monoclinic HfO2 (P21/c), La on Hf's site next to interstitial Cu, charge -1, spin 1/2, about C1 symmetry, nucleus: Hf with 7 O at 2.03 to 2.29 Å, 4.31 Å from the atom with the most spin
functional: HSE06
remark: hardly checked against measurements for such a metal; this charge is never the stable one; the orbital term is left out, and may be large; the isotropic part lacks core polarization
principal component of A(¹⁷⁷Hf) with the smallest absolute value: 45.0 MHz
principal component of A(¹⁷⁷Hf) with the second-largest magnitude: 45.8 MHz
hafnium-177 hyperfine interaction tensor eigenvalue farthest from zero: 49.7 MHz

α-cristobalite SiO2(101) with 4.9 single silanols per nm², O atom (in C2H6ClO3Si; bonded to O and Si) of the adsorbed product of the step O-SiMe2Cl* + O3 → O-SiMeCl(OOOMe)* (earlier: SiMe2Cl2 binds at O-H and loses Cl as HCl), coverage 0.61 per nm²
functional: HSE06 ΔSCF on r²SCAN+rVV10 geometries
remark: not checked against measurements; the product may have lower forms; less sure, as electrons probably drifted into a level that the hole pulls down
BE(O 1s) − BE(O 1s, O bonded to O in O$_{3}$ gas): -2.80 eV

V_Si-2H complex near the Si$_{4}$O$_{5}$N$_{2}$/Si(001) interface, 1.0 Å into the Si from interface 1
functional: r²SCAN
remark: one site in one model; a nearby site is lower; a lower state of another sort isn't counted; not checked against measurements
binding energy against dissociation into 2 free H atoms (positive = bound), with charge -1 conserved: 5.94 eV
binding energy against dissociation into 2 free H atoms (positive = bound), with charge -2 conserved: 5.93 eV

lead interstitial in hydrogenated silicon nitride glass (SiN:H), 20 at.% hydrogen, charge 0, mean over cells
functional: r²SCAN+rVV10 on r²SCAN geometries
remark: not checked against measurements; the glass is a bond-switching model; a saddle is unconfirmed; the guest binds to a flaw of the glass in some cells; a lower path may be missing
activation barrier for moving 10 Å from the ground-state site: 3.43 eV

sphalerite (zinc monosulfide), V$_{S}$, net spin 1 μB at charge -1 and 0 μB at charge -2
functional: r²SCAN
remark: such energies were too low in their lab check
vertical optical transition energy for electron ionization at q = -2: 0.67 eV
vertical emission energy for recombination of a valence band hole with the defect in charge state -2: 2.04 eV

HfSiO4 (I41/amd), Sc on Hf's site, charge +1, spin 1, about C1 symmetry, nucleus: Si with 4 O at 1.60 to 1.71 Å, 1.71 Å from the atom with the most spin
functional: PBEsol on HSE06 geometries
remark: a lower, rearranged state exists
integrated spin magnetization in the atom's Voronoi volume: -0.006 electrons

hafnium disilicide (Cmcm, orthorhombic), freestanding [100]-oriented nanowire, 1.3 nm in diameter,, 30 atoms per repeat, as Hf10Si20
functional: PBEsol on rescaled r²SCAN geometries
remark: partly reconstructed from the ideal cut
DOS at E$_{F}$: 0.514 states/(eV atom)

ordered Hf$_{0.5}$Zr$_{0.5}$O$_{2}$ (Pc, monoclinic), O$_{i}$-W$_{Hf}$ associate, polar orthorhombic phase, Hf and Zr in alternate (001) planes, charge +1, spin 1/2, about C1 symmetry, nucleus: O with 1 W at 1.95 Å, 1 O at 1.97 Å and 2 Zr at 2.31 to 2.53 Å, part of the defect and with the most spin
functional: r²SCAN on HSE06 geometries
remark: this charge is never the stable one; in a test radical the isotropic part was over 25% off the all-electron value
a$_{iso}$(¹⁷O): -80.1 MHz
anisotropic ¹⁷O hyperfine coupling constant b (A∥ = a + 2b): -92.7 MHz

4H-carborundum, S$_{C}$-Ge$_{Si}$ associate, on the hexagonal site of C and the hexagonal site of Si, net spin 0 μB at charge +2 and 1 μB at charge +1
functional: HSE06
remark: the pair isn't bound at some charges
(2+/+) level relative to the valence band maximum: 2.60 eV
(2+/+) level's depth below the conduction band minimum: 0.54 eV

Gd-doped antipolar orthorhombic Pbca Hf$_{0.5}$Zr$_{0.5}$O$_{2}$ with 12.5% Gd on the cation sites and 3.12% charge-compensating O vacancies on the O sites, clamped to the polar phase's (001) plane at -2% biaxial strain, in its own lowest orientation, one quasi-random Hf14Zr14Gd4O62 cell
functional: HSE06 on r²SCAN+rVV10 geometries
remark: not checked against measurements
ΔE vs. polar Pca21 film: -31.7 meV per formula unit

dissociation of adsorbed SiH$_{4}$ into SiH$_{3}$* and H* on Si-terminated TaSi$_{2}$(10$\bar{1}$2) bearing 3.9 N(CH$_{3}$)$_{2}$ per nm², 1.53 nm² cell
functional: harmonic transition-state theory on r²SCAN+rVV10//rev-vdW-DF2
remark: the same calculation in rev-vdW-DF2 missed its lab check on clean surfaces' barriers; the layer rearranges into a higher form than its reference, and a lower one may exist
200 °C forward rate constant, log10(k/s⁻¹): 12.8
300 °C forward rate constant, log10(k/s⁻¹): 12.8
400 °C forward rate constant, log10(k/s⁻¹): 12.9
log10 of the reactive sticking coefficient at 300 °C, neglecting site blocking by the layer: -0.8

amorphous indium lanthanum oxide (In:La = 5:1 in atomic ratio) with interstitial hydrogen
functional: HISS
remark: a learned potential made the glass; not checked against measurements; some of its traps are shallow in r2SCAN, and may ionise in a larger cell
σ of ε(+1/-1) over sites: 0.33 eV
standard deviation of the (+1/-1) charge transition level over sites, after any downhill hop in each charge state: 0.33 eV

diffusion of Si in bulk bcc W
functional: RPBE
remark: the same calculation in r2SCAN missed its lab check
overall diffusion activation energy (migration plus any defect formation): 4.69 eV

wurtzite gallium mononitride (P6$_{3}$mc, hexagonal), Li$_{Ga}$-Al$_{Ga}$ associate, charge -1, spin 1/2, about C1 symmetry, nucleus: Li with 3 N at 1.96 to 1.98 Å, part of the defect, 2.45 Å from the atom with the most spin
functional: HSE06
⁷Li isotropic hyperfine coupling constant: -6.40 MHz
dipolar HFCC A$_{dip}$ of ⁷Li (A∥ = A$_{iso}$ + 2A_dip): 2.45 MHz
⁷Li quadrupolar coupling constant C$_{Q}$: -0.40 MHz
asymmetry parameter of the electric-field-gradient (EFG) tensor: 0.06
integrated spin magnetization in the atom's Voronoi volume: 0.018 electrons
s-projected spin magnetization within the atom's PAW sphere: -0.001 electrons

amorphous mixed oxide of indium, gallium and zinc in the atomic proportions 3:2:1, O atom (bonded to 1 Ga and 2 Zn at 1.82 to 2.10 Å), defect-free, quenched sample 3
functional: HSE06 on r²SCAN geometries
remark: such values missed their lab check; a learned potential made the glass
¹⁷O C_Q: 4.48 MHz

acid dissociation [Hg(C$_{3}$H$_{3}$O$_{4}$)(H$_{2}$O)$_{4}$]⁺(aq) ⇌ [Hg(C$_{3}$H$_{3}$O$_{4}$)(OH)(H$_{2}$O)$_{2}$](aq) + H$_{2}$O + H⁺(aq), ligand, in any protonation state: malonate
functional: PBE0-D3(BJ)/SMD//B3LYP-D4 with 12 explicit outer waters
remark: the same calculation in ωB97M-V/SMD missed its lab check; the method's mean absolute error on like measurements is 2.2 log units
−log₁₀ K$_{a}$ (T = 25 °C): 1.8

InGaZnO4 (R3m) with V on 11.1% of the Zn sites (1.4×10²¹ cm⁻³), crystal with Ga and Zn in separate layers, periodic array of neutral dopants, at the undoped r2SCAN lattice, no spin-orbit coupling
functional: r²SCAN
remark: not checked against measurements
computed energy gap of the pure host crystal: 1.749 eV

added La atom in a-HfO$_{2}$, charge +3, mean over cells' lowest sites
functional: r²SCAN
remark: a learned potential made the glass
Bader charge of La: 2.17 e
total spin moment of the cell: 0.0 μ_B

amorphous oxide of In and Ga in the atomic ratio 3:1, O atom (bonded to 3 In; 2.82 Å from the defect) at an O vacancy holding one H (charge +1; as H on metal; the missing O was bonded to 4 In; nearest metals In at 2.0 Å, In at 2.2 Å, In at 2.4 Å, In at 2.6 Å and In at 3.3 Å)
functional: HSE06 on r²SCAN geometries
remark: such values missed their lab check; a learned potential made the glass
¹⁷O C_Q: 5.70 MHz

polar orthorhombic (Pca21) ZrO2 with Pr on 6.25% of the cation sites and compensating vacancies on 1.56% of the O sites, stress-free, one quasi-random Zr30Pr2O63 cell, lowest unconstrained path found for polarization reversal in 32 formula units
functional: LDA
remark: not checked against measurements
ΔE$_{sw}$ (switching barrier): 24.3 meV per formula unit

H-covered InP(001)-2×2, neutral O atom on P's site, one H on each dimer, 1.39 nm² cell
functional: r²SCAN+rVV10
remark: this method missed its lab check; includes a rearrangement of the surface; the dopant has lost some of that site's bonds
segregation energy from the ninth atomic layer to the top atomic layer (a covered site) (negative if favourable): -0.91 eV

tetragonal strontium titanium trioxide, Hg$_{Ti}$, net spin 0 μB at charge 0 and 1 μB at charge -1, in a metastable form at charge 0
functional: HISS
remark: one charge is never the lowest (negative U); depends on the cell's size; may include a distortion of the host itself; such values missed their lab check
FWHM at 0 K of the luminescence from electron capture by a centre of charge 0: 0.62 eV

amorphous oxide of Ga and Zn in the atomic ratio 2:1, O atom (bonded to 2 Ga and 1 Zn; 3.26 Å from the defect) at an O vacancy with one H 3.0 Å away (charge -1; as H on metal; the missing O was bonded to 2 Ga and 2 Zn; the metals nearest to the vacant site are Ga at 1.1 Å, Ga at 1.7 Å, Zn at 2.5 Å, Ga at 3.2 Å and Zn at 3.4 Å)
functional: HSE06 on r²SCAN geometries
remark: such values missed their lab check; a learned potential made the glass; metals trap two of the electrons; includes a lasting rearrangement of the glass
¹⁷O C_Q: 6.29 MHz

bare rutile SnO2(110), ordered monolayer of the carboxylic acid C12H24O2 (R-COOH → RCOO* + H*, R = undecyl, H* on a surface anion), 4.66 molecules per nm², 2 per cell
functional: r²SCAN+rVV10 on rev-vdW-DF2 geometries
remark: not checked against measurements; sensitive to the slab's thickness; not every molecule is bonded to the surface; protons moved, so the layer isn't quite the equation's product
average reaction energy per adsorbate (uncoated surface and gas as reference, negative = favourable): -2.87 eV